{"compound": "Sc3FeGa3Sn2", "space_group": "P-62m", "method": "r2SCAN+rVV10", "electronic density of states near the Fermi level (within about 0.2 eV) [states/eV per atom]": 0.200}
{"compound": "tetragonal MgScHfFe", "space_group": "P4mm", "method": "r2SCAN", "electronic density of states near the Fermi level (within about 0.2 eV) [states/eV per atom]": 0.674, "average Fermi velocity [10⁵ m/s]": 3.800}
{"compound": "cubic tricopper germanide (311)", "space_group": "Pm-3m", "system": "5.5 Å thick", "method": "PBEsol", "electronic density of states near the Fermi level (within about 0.2 eV) [states/eV per atom]": 0.337}
{"compound": "monoclinic Y2IrNi (100)", "space_group": "P21/m", "system": "15.6 Å thick", "method": "PBEsol", "electronic density of states near the Fermi level (within about 0.2 eV) [states/eV per atom]": 0.616}